Calculated properties

[r²SCAN] Sc3InS6 (#141): heat of formation = -1.83 eV per atom
[r2SCAN+U] Ag3V4O12 (P1): bulk modulus B0 = 71 GPa
[r²SCAN] KHoO2 (#166), (10-14) surface plane (remark: 4f levels left out): valence band maximum below the vacuum level = 4.05 eV
[r2SCAN+rVV10] GeSe2 (Fdd2), (110) surface: semilocal electron affinity χ = E_vac − EC = 4.15 eV, VBM depth below vacuum (semi-local functional) = 5.98 eV
[r2SCAN+rVV10] GeSiTe3 (P1): shear modulus of elasticity = 9 GPa, Young's modulus = 21 GPa
[HSE06+D3] CuGeAsSe (#160): volume = 20.9 Å^3/atom
[r²SCAN] Bi2(SeO3)2(SeO4) (#15): shear modulus of elasticity = 22 GPa, Young's modulus = 55 GPa
[r²SCAN] Mo2AlSi3 (#99): total magnetic moment per atom = 0.00 μ_B/atom